formula	symmetry	case	functional	remark	result	lab value
Cs₃Rb₂CuBiSb	R3m, rhombohedral	pressurized to 2 GPa	DFT (PBEsol)	-	average volume per atom 37.2 Å³ per atom	-
AgAlTe2	I-42d	+3% biaxial strain in the (100) plane	r²SCAN-L	-	reciprocal of the direction-averaged inverse hole effective mass 0.313 m_0	-
C₁₈H₁₄O₂Se₂	P1̄, triclinic	pressurized to 2 GPa	r²SCAN+D3(BJ)	without LO-TO splitting	highest-frequency Γ mode without LO–TO splitting 3205 cm^-1	-
HfSnS₃Se	Cm, monoclinic	under uniaxial strain of -1.6% in the [010] direction	HSE06+D3(BJ)	doubtful	computed smallest direct gap 1.157 eV	-
face-centered cubic argon	-	pressurized to 3 GPa	DFT-LDA	doubtful	reciprocal of the direction-averaged inverse hole effective mass 1.344 m_0	-
germanium(IV) oxide (GeO₂)	C2/m, monoclinic	-	GW (G0W0@r²SCAN)	-	computed Eg 4.71 eV	GeO2 (rutile, P42/mnm): band gap 4.68 eV
Pd₇Au	Fm3̄m, cubic	-	PET-MAD-S 1.6 (machine-learned potential)	-	minimum optical phonon frequency ω_min at the Γ point (imaginary modes negative) 88.50 cm^-1	-
Mn₂Co₃Au₃	Pmmm, orthorhombic	-	r2SCAN meta-GGA	-	minimum optical phonon frequency ω_min at the Γ point (imaginary modes negative) 67.68 cm^-1	-